First-principles data

monoclinic GdNbO₄ [C2/c] by DFT (r2SCAN) (remark: without scattering by spins) → lattice thermal conductivity along a at 300 K by the Boltzmann equation in r2SCAN 4.90 W/(m K), lattice thermal conductivity along b at 300 K by the Boltzmann equation in r2SCAN 3.85 W/(m K), lattice thermal conductivity along c at 300 K by the Boltzmann equation in r2SCAN 4.95 W/(m K), mean lattice thermal conductivity with one isotope of each element at 300 K by the Boltzmann equation in r2SCAN 4.65 W/(m K), lattice thermal conductivity in its best direction at 300 K by the Boltzmann equation in r2SCAN 5.18 W/(m K)
La3BiO7 [Cmcm] by DFT (r2SCAN) → lattice thermal conductivity along a at 300 K by the Boltzmann equation in r2SCAN 2.38 W/(m K), lattice thermal conductivity along b at 300 K by the Boltzmann equation in r2SCAN 3.00 W/(m K), lattice thermal conductivity along c at 300 K by the Boltzmann equation in r2SCAN 4.30 W/(m K), free path beyond which half of the heat is carried at 300 K by the Boltzmann equation in r2SCAN 35.4 nm, mean lattice thermal conductivity with one isotope of each element at 300 K by the Boltzmann equation in r2SCAN 3.23 W/(m K), share of the heat-carrying phonons' scattering that is by four-phonon collisions at 300 K by the Boltzmann equation in r2SCAN 15.6 %
tetragonal ordered Mg₀.₅Cd₀.₂₅Zn₀.₂₅Se [I4̄2m] by DFT (r2SCAN) → lattice thermal conductivity along a at 300 K by the Boltzmann equation in r2SCAN 8.10 W/(m K), lattice thermal conductivity along b at 300 K by the Boltzmann equation in r2SCAN 8.10 W/(m K), lattice thermal conductivity along c at 300 K by the Boltzmann equation in r2SCAN 6.57 W/(m K), free path beyond which half of the heat is carried at 300 K by the Boltzmann equation in r2SCAN 113.5 nm, mean lattice thermal conductivity with one isotope of each element at 300 K by the Boltzmann equation in r2SCAN 7.89 W/(m K), share of the heat-carrying phonons' scattering that is by four-phonon collisions at 300 K by the Boltzmann equation in r2SCAN 16.0 %
monoclinic ordered ZnGeAs₀.₅P₁.₅ [C2] by DFT (r2SCAN) → lattice thermal conductivity along a at 300 K by the Boltzmann equation in r2SCAN 27.49 W/(m K), lattice thermal conductivity along b at 300 K by the Boltzmann equation in r2SCAN 25.81 W/(m K), lattice thermal conductivity along c at 300 K by the Boltzmann equation in r2SCAN 29.73 W/(m K), free path beyond which half of the heat is carried at 300 K by the Boltzmann equation in r2SCAN 360.3 nm, mean lattice thermal conductivity with one isotope of each element at 300 K by the Boltzmann equation in r2SCAN 29.47 W/(m K), share of the heat-carrying phonons' scattering that is by four-phonon collisions in r2SCAN at 300 K 7.32 %
Sr2SiO3Cl2 [I4/m] by DFT (r2SCAN) → lattice thermal conductivity along a at 300 K by the Boltzmann equation in r2SCAN 0.95 W/(m K), lattice thermal conductivity along b at 300 K by the Boltzmann equation in r2SCAN 0.95 W/(m K), lattice thermal conductivity along c at 300 K by the Boltzmann equation in r2SCAN 1.08 W/(m K), free path beyond which half of the heat is carried at 300 K by the Boltzmann equation in r2SCAN 10.5 nm, mean lattice thermal conductivity with one isotope of each element at 300 K by the Boltzmann equation in r2SCAN 1.00 W/(m K), share of the heat-carrying phonons' scattering that is by four-phonon collisions at 300 K by the Boltzmann equation in r2SCAN 16.1 %
tetragonal Ag₂BeGeO₄ [I4̄] by DFT (r2SCAN) → lattice thermal conductivity along a at 300 K by the Boltzmann equation in r2SCAN 1.94 W/(m K), lattice thermal conductivity along b at 300 K by the Boltzmann equation in r2SCAN 1.94 W/(m K), lattice thermal conductivity along c at 300 K by the Boltzmann equation in r2SCAN 1.31 W/(m K), free path beyond which half of the heat is carried at 300 K by the Boltzmann equation in r2SCAN 3.6 nm, mean lattice thermal conductivity with one isotope of each element at 300 K by the Boltzmann equation in r2SCAN 1.74 W/(m K), share of the heat-carrying phonons' scattering that is by four-phonon collisions at 300 K by the Boltzmann equation in r2SCAN 31.9 %
TaNbO4 [C2/m] by DFT (r2SCAN) → lattice thermal conductivity along a at 300 K by the Boltzmann equation in r2SCAN 9.90 W/(m K), lattice thermal conductivity along b at 300 K by the Boltzmann equation in r2SCAN 14.74 W/(m K), lattice thermal conductivity along c at 300 K by the Boltzmann equation in r2SCAN 9.51 W/(m K), free path beyond which half of the heat is carried at 300 K by the Boltzmann equation in r2SCAN 59.2 nm, mean lattice thermal conductivity with one isotope of each element at 300 K by the Boltzmann equation in r2SCAN 11.26 W/(m K), share of the heat-carrying phonons' scattering that is by four-phonon collisions at 300 K by the Boltzmann equation in r2SCAN 4.8 %
LaPaS4 [R-3m] by DFT (r2SCAN) → lattice thermal conductivity along a at 300 K by the Boltzmann equation in r2SCAN 6.19 W/(m K), lattice thermal conductivity along b at 300 K by the Boltzmann equation in r2SCAN 6.19 W/(m K), lattice thermal conductivity along c at 300 K by the Boltzmann equation in r2SCAN 5.22 W/(m K), free path beyond which half of the heat is carried at 300 K by the Boltzmann equation in r2SCAN 112.7 nm, mean lattice thermal conductivity with one isotope of each element at 300 K by the Boltzmann equation in r2SCAN 5.88 W/(m K), share of the heat-carrying phonons' scattering that is by four-phonon collisions at 300 K by the Boltzmann equation in r2SCAN 5.1 %
tetragonal AgPN₂ [I4̄2d] by DFT (r2SCAN) → lattice thermal conductivity along a at 300 K by the Boltzmann equation in r2SCAN 15.03 W/(m K), lattice thermal conductivity along b at 300 K by the Boltzmann equation in r2SCAN 15.03 W/(m K), lattice thermal conductivity along c at 300 K by the Boltzmann equation in r2SCAN 14.66 W/(m K), free path beyond which half of the heat is carried at 300 K by the Boltzmann equation in r2SCAN 119.3 nm, mean lattice thermal conductivity with one isotope of each element at 300 K by the Boltzmann equation in r2SCAN 14.96 W/(m K), share of the heat-carrying phonons' scattering that is by four-phonon collisions at 300 K by the Boltzmann equation in r2SCAN 21.0 %
chalcopyrite LiAlTe₂ by DFT (r2SCAN) → lattice thermal conductivity along a at 300 K by the Boltzmann equation in r2SCAN 6.39 W/(m K), lattice thermal conductivity along b at 300 K by the Boltzmann equation in r2SCAN 6.39 W/(m K), lattice thermal conductivity along c at 300 K by the Boltzmann equation in r2SCAN 8.56 W/(m K), free path beyond which half of the heat is carried at 300 K by the Boltzmann equation in r2SCAN 114.1 nm, mean lattice thermal conductivity with one isotope of each element at 300 K by the Boltzmann equation in r2SCAN 7.42 W/(m K), share of the heat-carrying phonons' scattering that is by four-phonon collisions at 300 K by the Boltzmann equation in r2SCAN 14.6 %
CdZnSeS [R3m] by r²SCAN+rVV10 → lattice thermal conductivity along a at 300 K by the Boltzmann equation in r2SCAN 5.04 W/(m K), lattice thermal conductivity along b at 300 K by the Boltzmann equation in r2SCAN 5.04 W/(m K), lattice thermal conductivity along c at 300 K by the Boltzmann equation in r2SCAN 5.34 W/(m K), free path beyond which half of the heat is carried at 300 K by the Boltzmann equation in r2SCAN 80.0 nm, mean lattice thermal conductivity with one isotope of each element at 300 K by the Boltzmann equation in r2SCAN 5.24 W/(m K), share of the heat-carrying phonons' scattering that is by four-phonon collisions at 300 K by the Boltzmann equation in r2SCAN 25.0 %
Cd3BeTe4 [P-43m] by r²SCAN+rVV10 → lattice thermal conductivity along a at 300 K by the Boltzmann equation in r2SCAN 4.49 W/(m K), lattice thermal conductivity along b at 300 K by the Boltzmann equation in r2SCAN 4.49 W/(m K), lattice thermal conductivity along c at 300 K by the Boltzmann equation in r2SCAN 4.49 W/(m K), free path beyond which half of the heat is carried at 300 K by the Boltzmann equation in r2SCAN 68.8 nm, mean lattice thermal conductivity with one isotope of each element at 300 K by the Boltzmann equation in r2SCAN 4.58 W/(m K), share of the heat-carrying phonons' scattering that is by four-phonon collisions at 300 K by the Boltzmann equation in r2SCAN 21.6 %
ScInS3 [Cmc21] by r²SCAN+rVV10 → lattice thermal conductivity along a at 300 K by the Boltzmann equation in r2SCAN 8.15 W/(m K), lattice thermal conductivity along b at 300 K by the Boltzmann equation in r2SCAN 1.40 W/(m K), lattice thermal conductivity along c at 300 K by the Boltzmann equation in r2SCAN 5.92 W/(m K), free path beyond which half of the heat is carried at 300 K by the Boltzmann equation in r2SCAN 59.0 nm, mean lattice thermal conductivity with one isotope of each element at 300 K by the Boltzmann equation in r2SCAN 5.17 W/(m K), share of the heat-carrying phonons' scattering that is by four-phonon collisions at 300 K by the Boltzmann equation in r2SCAN 12.0 %
tetragonal Li₂ZnSiTe₄ [I4̄2m] by DFT (r2SCAN) → lattice thermal conductivity along a at 300 K by the Boltzmann equation in r2SCAN 6.95 W/(m K), lattice thermal conductivity along b at 300 K by the Boltzmann equation in r2SCAN 6.95 W/(m K), lattice thermal conductivity along c at 300 K by the Boltzmann equation in r2SCAN 3.26 W/(m K), free path beyond which half of the heat is carried at 300 K by the Boltzmann equation in r2SCAN 56.0 nm, mean lattice thermal conductivity with one isotope of each element at 300 K by the Boltzmann equation in r2SCAN 5.94 W/(m K), share of the heat-carrying phonons' scattering that is by four-phonon collisions at 300 K by the Boltzmann equation in r2SCAN 15.6 %
tetragonal ordered Mg₀.₅Hg₀.₂₅Cd₀.₂₅Se [I4̄2m] by r²SCAN+rVV10 → lattice thermal conductivity along a at 300 K by the Boltzmann equation in r2SCAN 2.21 W/(m K), lattice thermal conductivity along b at 300 K by the Boltzmann equation in r2SCAN 2.21 W/(m K), lattice thermal conductivity along c at 300 K by the Boltzmann equation in r2SCAN 1.28 W/(m K), free path beyond which half of the heat is carried at 300 K by the Boltzmann equation in r2SCAN 14.8 nm, mean lattice thermal conductivity with one isotope of each element at 300 K by the Boltzmann equation in r2SCAN 1.93 W/(m K), share of the heat-carrying phonons' scattering that is by four-phonon collisions at 300 K by the Boltzmann equation in r2SCAN 27.0 %
Ba3Ga2N4 [Pnna] by DFT (r2SCAN) → lattice thermal conductivity along a at 300 K by the Boltzmann equation in r2SCAN 1.66 W/(m K), lattice thermal conductivity along b at 300 K by the Boltzmann equation in r2SCAN 3.10 W/(m K), lattice thermal conductivity along c at 300 K by the Boltzmann equation in r2SCAN 1.40 W/(m K), free path beyond which half of the heat is carried at 300 K by the Boltzmann equation in r2SCAN 7.6 nm, mean lattice thermal conductivity with one isotope of each element at 300 K by the Boltzmann equation in r2SCAN 2.09 W/(m K), share of the heat-carrying phonons' scattering that is by four-phonon collisions at 300 K by the Boltzmann equation in r2SCAN 6.5 %